DFT results

r2SCAN predicts that Hg_Al in fluorite-type PtAl2 (1 in 16) has a length of lattice vector a of 5.939 Å, an average distance from the dopant site to its 4 nearest neighbors of 2.693 Å and a relative change in volume per atom of 1.957 %.
r2SCAN predicts that SnGe11 [Cm, monoclinic] has a length of lattice vector a of 17.75 Å, a unit-cell edge length b of 4.065 Å and a lattice constant c of 8.138 Å.
HSE06 predicts that a sheet of YFeF6 has a length of lattice vector a of 6.545 Å, a unit-cell edge length b of 8.205 Å and an out-of-plane distance between the outermost atoms of 2.532 Å.
r2SCAN gives W5Ag2 [C2/m] a length of lattice vector a of 18.67 Å, a unit-cell edge length b of 4.516 Å, a lattice constant c of 2.709 Å, a density ρ of 16.58 g/cm3, a nearest-neighbor distance averaged over all atoms of 2.690 Å and a lattice parameter β (conventional cell) of 95.63 deg.
r2SCAN gives Sr_La in tetragonal LaVO4 [I4_1/amd, tetragonal] (1 in 6) a length of lattice vector a of 7.471 Å, a lattice constant c of 6.569 Å, an average distance from the dopant site to its 8 nearest neighbors of 2.563 Å and a relative change in volume per atom of 0.501 %.
r2SCAN gives S_Po in FrHPo [Amm2, orthorhombic] (1 in 12) a length of lattice vector a of 6.516 Å, a unit-cell edge length b of 6.363 Å, a lattice constant c of 11.12 Å, an average distance from the dopant site to its 4 nearest neighbors of 3.323 Å and a relative change in volume per atom of -2.830 %.
r2SCAN gives CaAuZn3 [I4mm, tetragonal] a length of lattice vector a of 4.139 Å, a lattice constant c of 11.23 Å, a density ρ of 7.478 g/cm3, a nearest-neighbor distance averaged over all atoms of 2.659 Å and a shortest interatomic distance of 2.529 Å.
r2SCAN predicts that Ir_Co (site 2 of 4) in ScHf2NbCo8 [R3m, rhombohedral] (1 in 24) has a length of lattice vector a of 4.786 Å, a lattice constant c of 23.64 Å, an average distance from the dopant site to its 6 nearest neighbors of 2.487 Å and a relative change in volume per atom of 1.183 %.